With RPBE, we obtain for the Ca2 Cu1(001) surface (I4/mmm) an activation barrier Ea for dissociating gaseous NH3 on the surface, calculated with the RPBE functional of 0.64 eV, a dissociation barrier of adsorbed NH3 (RPBE) of 1.06 eV, a DFT-RPBE transition state energy for dissociative chemisorption of NH3 of 0.64 eV, a non-dissociative NH3 adsorption energy with the RPBE functional of -0.42 eV and a DFT-RPBE energy of side-by-side NH3 dissociation products of -1.31 eV.
With RPBE, we obtain for the Cu2 Gd1(110) surface (Imma) an activation barrier Ea for dissociating gaseous NH3 on the surface, calculated with the RPBE functional of 0.24 eV, a dissociation barrier of adsorbed NH3 (RPBE) of 0.95 eV, a DFT-RPBE transition state energy for dissociative chemisorption of NH3 of 0.24 eV, a non-dissociative NH3 adsorption energy with the RPBE functional of -0.71 eV and a DFT-RPBE energy of side-by-side NH3 dissociation products of -1.06 eV.
Calculations on the (210) surface of ZrCuSi (Pnma) with RPBE yield an activation barrier Ea for dissociating gaseous NH3 on the surface, calculated with the RPBE functional of 0.17 eV, a dissociation barrier of adsorbed NH3 (RPBE) of 1.13 eV, a DFT-RPBE transition state energy for dissociative chemisorption of NH3 of 0.17 eV, a non-dissociative NH3 adsorption energy with the RPBE functional of -0.96 eV and a DFT-RPBE energy of side-by-side NH3 dissociation products of -0.47 eV.
With RPBE, we obtain for the (001) surface of NaLi2Ag (P4/mmm) an activation barrier Ea for dissociating gaseous NH3 on the surface, calculated with the RPBE functional of 0.83 eV, a dissociation barrier of adsorbed NH3 (RPBE) of 1.32 eV, a DFT-RPBE transition state energy for dissociative chemisorption of NH3 of 0.83 eV, a non-dissociative NH3 adsorption energy with the RPBE functional of -0.50 eV and a DFT-RPBE energy of side-by-side NH3 dissociation products of -0.60 eV.
With RPBE, we obtain for the Cu1 La1 Ni3 Zn1(001) surface (P2/m) an activation barrier Ea for dissociating gaseous NH3 on the surface, calculated with the RPBE functional of 0.40 eV, a dissociation barrier of adsorbed NH3 (RPBE) of 0.86 eV, a DFT-RPBE transition state energy for dissociative chemisorption of NH3 of 0.40 eV, a non-dissociative NH3 adsorption energy with the RPBE functional of -0.46 eV and a DFT-RPBE energy of side-by-side NH3 dissociation products of -1.26 eV.
With RPBE, we obtain for the Al1 Si1 Sr1(0001) surface (P63/mmc) an activation barrier Ea for dissociating gaseous NH3 on the surface, calculated with the RPBE functional of 0.41 eV, a dissociation barrier of adsorbed NH3 (RPBE) of 1.12 eV, a DFT-RPBE transition state energy for dissociative chemisorption of NH3 of 0.41 eV, a non-dissociative NH3 adsorption energy with the RPBE functional of -0.71 eV and a DFT-RPBE energy of side-by-side NH3 dissociation products of 0.05 eV.
Calculations on the Ag1 La1 Si1(112) surface (I41md) with RPBE yield an activation barrier Ea for dissociating gaseous NH3 on the surface, calculated with the RPBE functional of 0.39 eV, a dissociation barrier of adsorbed NH3 (RPBE) of 1.02 eV, a DFT-RPBE transition state energy for dissociative chemisorption of NH3 of 0.39 eV, a non-dissociative NH3 adsorption energy with the RPBE functional of -0.63 eV and a DFT-RPBE energy of side-by-side NH3 dissociation products of -0.63 eV.
With RPBE, we obtain for the α-MoSi2(110) surface (I4/mmm) an activation barrier Ea for dissociating gaseous NH3 on the surface, calculated with the RPBE functional of 0.92 eV, a dissociation barrier of adsorbed NH3 (RPBE) of 1.61 eV, a DFT-RPBE transition state energy for dissociative chemisorption of NH3 of 0.92 eV, a non-dissociative NH3 adsorption energy with the RPBE functional of -0.70 eV and a DFT-RPBE energy of side-by-side NH3 dissociation products of 0.35 eV.
With RPBE, we obtain for the Ba2 Zn1(110) surface (I4/mmm) an activation barrier Ea for dissociating gaseous NH3 on the surface, calculated with the RPBE functional of 0.72 eV, a dissociation barrier of adsorbed NH3 (RPBE) of 1.12 eV, a DFT-RPBE transition state energy for dissociative chemisorption of NH3 of 0.72 eV, a non-dissociative NH3 adsorption energy with the RPBE functional of -0.39 eV and a DFT-RPBE energy of side-by-side NH3 dissociation products of -0.70 eV.
Calculations on the Ba1 Cu1(0001) surface (P63/mmc) with RPBE yield an activation barrier Ea for dissociating gaseous NH3 on the surface, calculated with the RPBE functional of 0.89 eV, a dissociation barrier of adsorbed NH3 (RPBE) of 1.25 eV, a DFT-RPBE transition state energy for dissociative chemisorption of NH3 of 0.89 eV, a non-dissociative NH3 adsorption energy with the RPBE functional of -0.36 eV and a DFT-RPBE energy of side-by-side NH3 dissociation products of -0.95 eV.
Calculations on the Ca3 Cu2 Ni1(010) surface (Cmcm) with RPBE yield an activation barrier Ea for dissociating gaseous NH3 on the surface, calculated with the RPBE functional of 0.33 eV, a dissociation barrier of adsorbed NH3 (RPBE) of 0.85 eV, a DFT-RPBE transition state energy for dissociative chemisorption of NH3 of 0.33 eV, a non-dissociative NH3 adsorption energy with the RPBE functional of -0.52 eV and a DFT-RPBE energy of side-by-side NH3 dissociation products of -0.99 eV.
Calculations on the Al3 Ba3 Si1(001) surface (Imm2) with RPBE yield an activation barrier Ea for dissociating gaseous NH3 on the surface, calculated with the RPBE functional of 0.42 eV, a dissociation barrier of adsorbed NH3 (RPBE) of 0.80 eV, a DFT-RPBE transition state energy for dissociative chemisorption of NH3 of 0.42 eV, a non-dissociative NH3 adsorption energy with the RPBE functional of -0.38 eV and a DFT-RPBE energy of side-by-side NH3 dissociation products of -0.70 eV.
Calculations on the Ca2 Zn1(001) surface (I4/mmm) with RPBE yield an activation barrier Ea for dissociating gaseous NH3 on the surface, calculated with the RPBE functional of 0.59 eV, a dissociation barrier of adsorbed NH3 (RPBE) of 1.08 eV, a DFT-RPBE transition state energy for dissociative chemisorption of NH3 of 0.59 eV, a non-dissociative NH3 adsorption energy with the RPBE functional of -0.49 eV and a DFT-RPBE energy of side-by-side NH3 dissociation products of -1.18 eV.